AlSb (space group F-43m) doped with 2.7×10²⁰ cm⁻³ Sn occupying 1.56% of the Al sublattice, periodically repeated neutral dopants, r2SCAN+rVV10 lattice constants of the pristine host, site symmetry -43m by r2SCAN (remark: not checked against measurements) → average Sn nearest-neighbor distance 2.854 Å, off-site displacement of the tin atom 0.00 Å, ⟨dNN⟩ of the replaced atom in the pure host 2.667 Å